Calculated properties

TlErS$_{2}$ (0001) [R$\bar{3}$m] on RbErS$_{2}$ (0001) [R$\bar{3}$m] | r2SCAN+rVV10 | interface separation energy 1.01 J/m2 | shortest interatomic distance across the interface 3.24 Å | interface dipole 3.41 eV
LaPd$_{3}$ (111) [Pm$\bar{3}$m] on Li$_{2}$PdO$_{2}$ (011) [Immm] | r2SCAN+rVV10 | shortest interatomic distance across the interface 2.46 Å | interface dipole 1.18 eV
I-42m Cu2ZnSiTe4(001) on P63/mmc MoTe2(0001) | r2SCAN+rVV10 with HSE06 band edges | valence band offset (Cu$_{2}$ZnSiTe$_{4}$ relative to MoTe$_{2}$) 0.792 eV | conduction band offset (Cu$_{2}$ZnSiTe$_{4}$ relative to MoTe$_{2}$) 0.462 eV
Te (10$\bar{1}$0) [P3$_{1}$21] on Ge$_{2}$Sb$_{2}$Te$_{5}$ (0001) [P$\bar{3}$m1] | r2SCAN+rVV10 | interface separation energy 0.244 J/m2 | shortest interatomic distance across the interface 3.42 Å | interface dipole -0.0234 eV
XeF$_{4}$ (11$\bar{1}$) [P2$_{1}$/c]/SnSb$_{2}$Te$_{4}$ (0001) [R$\bar{3}$m] heterointerface | r2SCAN+rVV10 with HSE06 band edges | valence band offset (XeF$_{4}$ relative to SnSb$_{2}$Te$_{4}$) -4.36 eV | conduction band offset (XeF$_{4}$ relative to SnSb$_{2}$Te$_{4}$) 0.0664 eV
NiO (100) [Fm$\bar{3}$m] on AuBr (001) [P4$_{2}$/ncm] | r2SCAN+rVV10 | interface separation energy 0.419 J/m2 | shortest interatomic distance across the interface 3.02 Å | interface dipole 0.177 eV
monolayer SnSe2 on CoSi2(111) | r2SCAN+rVV10 with HSE06 band edges (remark: this method failed a lab check: a barrier's change between two contacts, against spectra) | n-SBH 0.00672 eV | p-SBH 1.43 eV
Nb (100) [Im$\bar{3}$m]/Ca$_{3}$Ti$_{2}$O$_{7}$ (100) [Cmc2$_{1}$] interface | r2SCAN+rVV10 with HSE06 band edges (remark: this method failed a lab check: a barrier's change between two metals on one substrate) | n-SBH 0.272 eV | p-SBH 3.76 eV
TiSi$_{2}$ (111) [Fddd]/MgO (100) [Fm$\bar{3}$m] interface | r2SCAN+rVV10 with HSE06 band edges (remark: this method failed a lab check: a barrier's change between two metals on one substrate) | n-SBH 3.38 eV | p-SBH 3.31 eV
BaZrO$_{3}$ (110) [Pm$\bar{3}$m]/Ge (100) [Fd$\bar{3}$m] heterointerface, coincidence cell 3 | r2SCAN+rVV10 with HSE06 band edges | valence band offset (BaZrO$_{3}$ relative to Ge) -4.01 eV | conduction band offset (BaZrO$_{3}$ relative to Ge) -0.00216 eV
CaF$_{2}$ (111) [Fm$\bar{3}$m] on TeO$_{3}$ (0001) [R$\bar{3}$c], coincidence cell 2 | r2SCAN+rVV10 | interface separation energy 0.327 J/m2 | shortest interatomic distance across the interface 2.29 Å | interface dipole -0.156 eV
MgV$_{2}$O$_{6}$ (201) [C2/m]/K$_{3}$Sb (0001) [P6$_{3}$/mmc] heterointerface | r2SCAN+rVV10 with HSE06 band edges | valence band offset (MgV$_{2}$O$_{6}$ relative to K$_{3}$Sb) -3.34 eV | conduction band offset (MgV$_{2}$O$_{6}$ relative to K$_{3}$Sb) -0.231 eV
LuFe4Ge2 [Pnnm] | r2SCAN | modulus of elasticity in shear 66 GPa | E 168 GPa
P6/mmm ScB2(10-11) on Im-3m W(110) | r2SCAN+rVV10 | interface separation energy 4.46 J/m2 | shortest interatomic distance across the interface 2.30 Å | ΔΦ (ScB$_{2}$ relative to W) -1.13 eV
NbP (001) [I4$_{1}$md]/BaTiO$_{3}$ (110) [P4mm] interface | r2SCAN+rVV10 with HSE06 band edges (remark: this method failed a lab check: a barrier's change between two metals on one substrate) | n-SBH 0.0376 eV | p-SBH 3.25 eV
Al (100) [Fm$\bar{3}$m] on Mg$_{3}$NF$_{3}$ (100) [Pm$\bar{3}$m] | r2SCAN+rVV10 (remark: this method failed a lab check: work of separation) | interface separation energy 0.909 J/m2
ZnS (110) [F$\bar{4}$3m]/K$_{3}$OI (110) [Pm$\bar{3}$m] heterointerface, coincidence cell 2 | r2SCAN+rVV10 with HSE06 band edges | valence band offset (ZnS relative to K$_{3}$OI) 0.0964 eV | conduction band offset (ZnS relative to K$_{3}$OI) 1.15 eV
Sn$_{2}$HgMgP$_{4}$ [I$\bar{4}$] | r2SCAN, without spin-orbit coupling, at 300 K | electron density-of-states effective mass 0.09 m_0 | density of states effective mass of holes m$_{dh}$ 1.26 m_0
monolayer HfSe$_{2}$ stacked on monolayer CdPSe$_{3}$ | r2SCAN+rVV10 with HSE06 band edges | conduction band offset (HfSe$_{2}$ relative to CdPSe$_{3}$) -0.869 eV
Hf$_{3}$Sb/a-SiO$_{2}$ | r2SCAN (remark: a learned potential made the glass) | effective work function 4.02 eV | work function Φ of the detached electrode 3.85 eV | ideal work of separation with unrelaxed surfaces 1.28 J/m2
amorphous Zn0.8B0.2O1.1 on GaN | r2SCAN (remark: a learned potential made the glass) | mass density of the insulator 4.58 g/cc | gate dielectric optical permittivity ε$_{opt}$ 3.41
Hf2Zr2Ti [Cmcm], partner: GaN(10-10), face: (0 1 0) | r2SCAN+rVV10 | r2SCAN+rVV10 work of adhesion to GaN(10$\bar{1}$0) 3.94 J/m2 | wetting ratio with the (10$\bar{1}$0) surface of GaN calculated using r2SCAN with rVV10 nonlocal correlation 0.96 | γ$_{int}$ with GaN(10$\bar{1}$0) (r2SCAN+rVV10) 0.19 J/m2
Fm-3m Ag(111) on P-3m1 Pd3P2S8(0001) | r2SCAN+rVV10 with HSE06 band edges (remark: this method failed a lab check: a barrier's change between two metals on one substrate) | n-SBH 0.401 eV | p-SBH 2.12 eV
NbIr (101) [P4/mmm] on Nb$_{3}$Au (111) [Pm$\bar{3}$n] | r2SCAN+rVV10 | interface separation energy 4.21 J/m2 | shortest interatomic distance across the interface 2.47 Å | ΔΦ (NbIr relative to Nb$_{3}$Au) 0.397 eV